r2SCAN-D4//PBE0-D3(BJ) run on gas-phase reaction MoO2(NMe2)2 → MoO2H(NMe2) + MeN=CH2 (remark: not checked against measurements) finished: ΔH(298 K) of reaction = 179.7 kJ/mol
ωB97M(2)//PBE0-D3(BJ) run on gas-phase reaction SiI3OC(CH3)(CHC(CH3)(O)) → SiIOC(CH3)(CHC(CH3)(O)) + I2 (remark: not checked against measurements) finished: enthalpy change for the reaction at 298 K = 186.0 kJ/mol
ωB97M(2)//PBE0-D3(BJ) run on gas-phase reaction WO2F2 + NH3 → WO2F(NH2) + HF (remark: not checked against measurements) finished: ΔH(298 K) of reaction = 31.5 kJ/mol
r2SCAN-D4//ωB97X-D3(BJ) run on gas-phase formation of TiClF3 and SiH2ClF from TiF4 and SiH2Cl2 via ligand exchange (remark: not checked against measurements) finished: molar reaction enthalpy ΔrH at T = 298 K = -18.0 kJ/mol